amorphous InGaZnO4 of low density (4.75 g/cm³), O atom (bonded to 1 In and 2 Ga; 3.95 Å from the defect) at an O vacancy holding two H (charge +2; as one H on metal and a hydroxyl; the missing O was bonded to 2 In and 1 Zn; nearest metals In at 2.0 Å, Zn at 2.5 Å, Zn at 2.8 Å, Zn at 3.7 Å and Ga at 4.0 Å)
functional: LAK on r²SCAN geometries
remark: such values missed their lab check; a learned potential made the glass; includes a lasting rearrangement of the glass
C_Q(¹⁷O): 4.94 MHz